First-principles data

formula	case	functional	remark	result
clean (111) surface of copper	reaction Ru(dmpd)2 → C14H21Ru* + H* (by C-H scission; Ru(dmpd)2 = bis(2,4-dimethylpentadienyl)ruthenium) at a full inhibitor layer of butanethiol (bound by BuSH → C4H9S* + ½ H2; 6.1 per nm²), less one molecule per cell,, supercell area of 1.48 nm²	rev-vdW-DF2//r2SCAN+rVV10	not checked against measurements; a higher saddle may lie on the way; a surface atom is drawn up, over an unknown barrier; an unconfirmed saddle	transition-state energy relative to the separated reactants 3.29 eV; activation barrier relative to the adsorbed state 3.81 eV; ΔETS = ETS(with inhibitor) − ETS(without inhibitor), best site on each surface 2.86 eV
clean TiN(100) surface	reaction [C11H19O2]* + Ru(tmm)(CO)3 → [C11H19O2]Ru(tmm)(CO)2* + CO (Ru(tmm)(CO)3 = tricarbonyl(trimethylenemethane)ruthenium) at a full inhibitor layer of 2,2,6,6-tetramethyl-3,5-heptanedione (enol) (bound by Hthd → C11H19O2* + ½ H2; 1.7 per nm²), supercell area of 1.78 nm²	rev-vdW-DF2//r2SCAN+rVV10	not checked against measurements; from a constrained structure, not a true saddle	transition-state energy relative to the separated reactants 4.19 eV; activation barrier relative to the adsorbed state 4.56 eV
a-HfO2 with a surface OH coverage of 6.7 per nm²	reaction InCp → In* + C5H5* (InCp = (cyclopentadienyl)indium), supercell area of 1.19 nm²	r2SCAN+rVV10	one patch of a glass that a learned potential made	q_Bader of the reacting Hf atom at the transition state 2.67 e; q_Bader of the reacting O atom at the transition state -1.31 e; q_Bader of the reacting In atom at the transition state 0.73 e
bare W(110)	reaction Hf(NMe2)4 → Hf(NMe2)3* + NMe2* (Hf(NMe2)4 = tetrakis(dimethylamido)hafnium) at a full inhibitor layer of 1-hexene (bound by BuCHCH2 → C6H11* + ½ H2; 3.4 per nm²), less one molecule per cell,, 1.48 nm² cell, gas at 10 Pa	transition-state theory on optB88-vdW//r2SCAN+rVV10	not checked against measurements; the product can fall back, so it assumes a further step that takes 1 s; with estimated vibrations	log10 of the net rate per site in s⁻¹ at 150 °C, for this reaction in the absence of competing ones -25.9; log10 of the net rate per site in s⁻¹ at 250 °C, for this reaction in the absence of competing ones -24.7; log10 of the net rate per site in s⁻¹ at 350 °C, for this reaction in the absence of competing ones -23.9